{"compound": "Si0.5Ge0.5(100)-(2×1), with one H on each dimer atom", "system": "etch step (*Ge)(*GeH)(*Si)Si(OH) + H2O(g) + H2O(g) → (*Ge)(*GeH)Si(OH)2 + *SiH + H2O(g) (H2O breaking the Si-Si back bond, with a second H2O as the proton's relay), at the Si that starts bonded to O at 1.66, Si at 2.36, Ge at 2.41 and Ge at 2.47 Å, whose 2.36 Å bond breaks, 1.22 nm² cell", "method": "r²SCAN+rVV10", "remark": "not checked against measurements; one random arrangement of the alloy", "co-adsorption energy of both molecules before reaction (negative if bound) [eV]": -1.00, "reaction energy (from the separated reactants to the separated products) [eV]": -0.52, "reaction energy (from the separated reactants to the separated products, at the best site found) [eV]": -0.58, "reaction energy (from the separated reactants to the adsorbed products, before desorption) [eV]": -0.95, "desorption energy of the gaseous product [eV]": 0.42}
{"compound": "amorphous Ta3N5", "system": "one H2O molecule, at one cell's lowest site, centred 2.25 Å from the nearest atom of the undisturbed glass, closest contact H to N 1.71 Å, at rest", "method": "r²SCAN+rVV10", "remark": "a learned potential made the glass; for the intact gas, which may also react with the glass", "Bader charge of the molecule [e]": -0.03, "longest bond length in the molecule [Å]": 1.016, "largest displacement of an atom of the glass [Å]": 0.51, "strain energy of the glass [eV]": 0.65}
{"compound": "clean Cu(111)", "system": "Ge atom (bonded to 2 H, and to 3 Cu of the surface) of intact adsorbed GeH2, adsorbed at an areal density of 1.14/nm²", "method": "RPBE ΔSCF on r²SCAN+rVV10 geometries", "remark": "not checked against measurements; a 3p hole stands in for the 3d one; at best metastable, as a reacted form is lower", "core-level Ge 3d5/2 binding-energy shift (relative to Ge bonded to 2 H in gaseous GeH2, after adding the adsorbate-free surface's work function) [eV]": -4.21}
{"compound": "gallium(III) phosphide (GaP)", "system": "aluminum substituting for gallium", "method": "r²SCAN with HSE06 band edges", "only stable charge [e]": 0.00}
{"compound": "amorphous InGaZnO4 (cooled at 3 K/ps)", "system": "O atom (bonded to 2 Ga and 1 Zn; 2.96 Å from the defect) at interstitial H (charge -1; as H on metal; nearest metals Zn at 1.6 Å, In at 1.8 Å, In at 3.4 Å, In at 3.4 Å and Zn at 3.4 Å)", "method": "LAK on r²SCAN geometries", "remark": "such values missed their lab check; a learned potential made the glass; usually not the lowest form at this charge; includes a lasting rearrangement of the glass", "quadrupole coupling C_Q of ¹⁷O [MHz]": -3.37}
{"compound": "aqueous oxidation of the Si-Si bond of SiH2(OH)-SiH2BH3⁻ (a cluster model of boron-doped silicon) by H2O2", "system": "alternative path (not the lowest found) via multi-step oxidation, 3 extra explicit waters, 1 M etchant", "method": "LC-ωPBE-D3(BJ)/SMD//B3LYP-D4", "remark": "this method missed its lab check", "Gibbs energy barrier at 25 °C (largest rise from the reactants or any minimum reached first) [kJ/mol]": 146.0}
{"compound": "perovskite SrTiO₃ with 1 La and 1 Na both substituting for Sr per 4 formula units", "system": "stress-free P1 cell, most stable ordering found, pseudocubic frame with a ≤ b ≤ c, single-domain state at 0 K, strain held fixed", "method": "PBEsol", "remark": "the same calculation in r2SCAN+rVV10 missed its lab check; a very soft mode makes the permittivity uncertain along one axis; functionals disagree over twofold along one direction; functionals disagree on how polar it is; the soft mode is very sensitive to the pseudopotentials; the cell is polar, so this may be a frozen ferroelectric's response; omits the quantum motion that keeps real SrTiO3 non-polar", "lowest principal static permittivity": 181, "middle principal static permittivity": 299, "highest principal static permittivity": 1050}
{"compound": "reaction Al(Cp)* → Al* + (Cp)* on Al/Rh-terminated RhAl(110)", "method": "harmonic transition-state theory on rev-vdW-DF2", "remark": "this method missed its lab check on barriers; DFT didn't follow the whole path", "log10 of the forward rate constant in s⁻¹ (200 °C)": 2.5, "log10 of the forward rate constant in s⁻¹ (300 °C)": 4.1, "log10 of the forward rate constant in s⁻¹ (400 °C)": 5.3, "log10 of the backward rate constant in s⁻¹ (300 °C, per site at unit coverages)": 10.1, "log10 of the reaction probability per collision from the gas (300 °C)": 0.0}
{"compound": "hydroxylated α-cristobalite SiO₂(101) with 4.9 single silanols per nm²", "system": "reaction O-SiMe3* + ZrCl4 → O-ZrCl3* + SiMe3Cl (inhibitor's displacement; following O-H* + SiMe3(NMe2) → O-SiMe3* + HNMe2; the grafted Si is bonded to one O of the surface), A = 1.63 nm² per surface cell", "method": "transition-state theory on RPBE//r²SCAN+rVV10", "remark": "not checked against measurements; a higher saddle may lie on the way", "log10 of the rate of crossing the barrier in s⁻¹ (from the gas at 1 Torr, per free site, 100 °C)": -36.5, "log10 of the rate of crossing the barrier in s⁻¹ (from the gas at 1 Torr, per free site, 200 °C)": -29.0, "log10 of the rate of crossing the barrier in s⁻¹ (from the gas at 1 Torr, per free site, 300 °C)": -24.0, "log10 of the rate of crossing the barrier in s⁻¹ (from the gas at 1 Torr, per free site, 400 °C)": -20.5}
{"compound": "amorphous indium gallium oxide with an atomic In:Ga ratio of 3:1", "system": "In atom (bonded to 5 O at 2.07 to 2.27 Å), no defects, quench #2", "method": "r²SCAN", "remark": "such values missed their lab check, which had only other elements; a learned potential made the glass", "quadrupole coupling C_Q of ¹¹⁵In [MHz]": -163, "field-gradient asymmetry η": 0.67}
{"compound": "CaCdSn", "space_group": "P-62m, hexagonal", "system": "geometry optimized at the r²SCAN level", "method": "LAK + Boltzmann transport with a constant mean free path", "remark": "not checked against measurements; its Fermi surface is small, so slight doping could change this greatly", "transverse orbital magnetoresistance Δρ/ρ (averaged over three axes, with field times mean free path at 100 T nm) [%]": 5.3, "transverse orbital magnetoresistance Δρ/ρ (averaged over three axes, with field times mean free path at 1000 T nm) [%]": 170, "longitudinal orbital magnetoresistance Δρ/ρ (averaged over three axes, with field times mean free path at 100 T nm) [%]": 1.3, "longitudinal orbital magnetoresistance Δρ/ρ (averaged over three axes, with field times mean free path at 1000 T nm) [%]": 19}
{"compound": "the gas-phase dissociation SiH2(CO)⁺ → SiH(CO)⁺ + H", "method": "ωB97M-V//ωB97X-D3(BJ)", "remark": "not checked against measurements", "dissociation energy at 0 K [eV]": 2.45}
{"compound": "wurtzite Al₀.₈₃Sc₀.₁₇N alloyed with Gd at 4.17% of the cation sites", "system": "σ = 0, Al₃₈Sc₈Gd₂N₄₈ SQS (one configuration), homogeneous P reversal, wurtzite → h-BN-like → inverted wurtzite", "method": "PBEsol", "remark": "not checked against measurements", "switching barrier [meV per formula unit]": 132.0, "energy of the reversed state relative to the start, with the dopants left in place [meV per formula unit]": 0.7}
{"compound": "gas-phase reaction SiMe2(OMe)2 + HF → SiMeF(OMe)2 + CH4", "method": "ωB97M-V//PBE0-D3(BJ)", "remark": "not checked against measurements; the barrier from the reactants' complex may be much higher", "activation enthalpy at 298 K (one step, from separated reactants) [kJ/mol]": 126.2, "Gibbs energy of activation at 298 K and 1 bar (one step, from separated reactants) [kJ/mol]": 172, "Gibbs energy of activation at 500 K and 1 bar (one step, from separated reactants) [kJ/mol]": 204, "Gibbs energy of activation at 700 K and 1 bar (one step, from separated reactants) [kJ/mol]": 235}
{"compound": "clean Mo(110)", "system": "band of the in-plane vibration of H bonded to three Mo (mixed with the up-and-down vibration of H bonded to three Mo; the higher in wavenumber of 2 such; one mode per cell) at the reacting site before the step F* + H* → HF (earlier: HF dissociates at a bond to H), in-plane cell area of 1.1 nm²", "method": "rev-vdW-DF2", "remark": "such values missed their lab check in r2SCAN+rVV10", "harmonic wavenumber [cm-1]": 839}
{"compound": "4H-carborundum", "space_group": "P6₃mc, hexagonal", "system": "palladium substituting for silicon, 4H, Si(h) site, charge state -1, 3 unpaired electrons, free-carrier scattering neglected, directionally averaged", "method": "PBEsol (partly with r²SCAN force constants) + T-matrix and Boltzmann transport", "remark": "the same calculation in r2SCAN missed its lab check on dopants that give free carriers; the defect's scattering is probably a little low; leaves out scattering by the defect's spin or reorientation; rough, as it's largely extrapolated to long waves; from a small supercell, whose images affect the defect strongly", "lattice thermal conductivity at 300 K (1e21 defects/cm³) [W/(m K)]": 52.2}